Compound	Space group	Functional	Result
orthorhombic KTlSe₃	Cmc2₁	r2SCAN+rVV10	me* along a 0.16 m_e; conduction-band effective mass along c 0.37 m_e; me* along b 0.70 m_e
triclinic Rb₃GaF₆	P1̄	r2SCAN meta-GGA	electron m* at 7° relative to [101] 0.50 m_e; conduction-band effective mass normal to that direction 0.51 m_e
InNbO3	R-3	r2SCAN meta-GGA	ab-plane effective electron mass 1.6 m_e; conduction-band effective mass along c 1.4 m_e
FrSeO2Cl	P21/m	r2SCAN+rVV10	me* along a 0.24 m_e; me* along b 3.7 m_e; me* (⊥ ab) 15 m_e
NaCeSiS4	P21/m	r2SCAN meta-GGA	me* along a 21 m_e
K5InO4	Pmmn	r2SCAN meta-GGA	me* along a 0.42 m_e; me* along b 0.44 m_e; conduction-band effective mass along c 0.48 m_e
MnF4	Pnma	r2SCAN+U+rVV10	me* along a 0.63 m_e; me* along b 38 m_e
monoclinic Ag₂Sc₂USe₆	C2/m	r2SCAN+rVV10	me* along b 2.9 m_e; electron mass 11° off the a-axis 3.2 m_e; conduction-band effective mass at 11° from the normal to the (001) plane 13 m_e
Rb2NpO2Cl4	C2/m	r2SCAN+rVV10	me* along b 2.4 m_e
CaSn2S4	Ama2	r2SCAN+rVV10	me* along b 0.31 m_e; conduction-band effective mass along c 0.69 m_e; me* along a 0.74 m_e
Pb3PoO4Br2	Amm2	r2SCAN meta-GGA	me* along a 0.30 m_e; me* along b 0.31 m_e; conduction-band effective mass along c 0.92 m_e
tetragonal Rb₂PaI₅Cl	I4mm	r2SCAN+rVV10	ab-plane effective electron mass 36 m_e; conduction-band effective mass along c 20 m_e
orthorhombic CaGaAlS₄	Cmcm	r2SCAN meta-GGA	me* along a 0.49 m_e; conduction-band effective mass along c 0.49 m_e; me* along b 0.57 m_e
TlVCl2F	P4/mmm	r2SCAN+U	ab-plane effective electron mass 0.38 m_e; conduction-band effective mass along c 0.23 m_e
Sr3Sc(BO3)3	R-3	r2SCAN meta-GGA	ab-plane effective electron mass 25 m_e; conduction-band effective mass along c 15 m_e
orthorhombic BeGeN₂	Pna2₁	r2SCAN meta-GGA	conduction-band effective mass along c 0.33 m_e; me* along b 0.38 m_e; me* along a 0.42 m_e
Rb2Te2	Pbam	r2SCAN+rVV10	me* along a 0.82 m_e; me* along b 1.1 m_e; conduction-band effective mass along c 2.3 m_e
triclinic C₂₈H₁₈N₆	P1̄	r2SCAN+rVV10	me* along a 0.57 m_e; conduction-band effective mass at 16° from the normal to the (001) plane 1.7 m_e; conduction-band effective mass 25° off the ac-plane normal 11 m_e
hexagonal TmZn₃P₃	P6₃/mmc	r2SCAN meta-GGA	ab-plane effective electron mass 0.32 m_e; conduction-band effective mass along c 7.1 m_e
monoclinic Cs₂Li₂NpTe₄	C2/m	r2SCAN+rVV10	me* along b 3.3 m_e; electron effective mass at 6° from the normal to the bc plane 5.9 m_e; electron m* at 6° relative to the c axis 20 m_e
Sr4FeNbO8	Cmmm	r2SCAN+U	me* along a 0.70 m_e; conduction-band effective mass along c 3.2 m_e
monoclinic Cd₂OS	Cm	r2SCAN meta-GGA	me* along b 0.12 m_e; conduction-band effective mass at 21° from the normal to the (001) plane 0.12 m_e; electron mass 21° off the a-axis 0.13 m_e
rhombohedral Sr₃Ga₂(SeO₃)₆	R3̄c	r2SCAN meta-GGA	ab-plane effective electron mass 1.4 m_e; conduction-band effective mass along c 4.9 m_e
rhombohedral Na₃In₃TeS₈	R3̄m	r2SCAN meta-GGA	ab-plane effective electron mass 0.40 m_e; conduction-band effective mass along c 0.73 m_e